We ran DFT (r2SCAN) on Nb6CP2 (space group C2/m) and found that its lattice constant a is 10.44 Å, its lattice constant b is 3.349 Å and its lattice constant c is 7.825 Å.
We ran r²SCAN+D3(BJ) on Hf₂Pt₃Se₅Te₅ (space group #1) and found that its lattice constant a is 3.811 Å, its lattice constant b is 6.332 Å and its lattice constant c is 16.22 Å.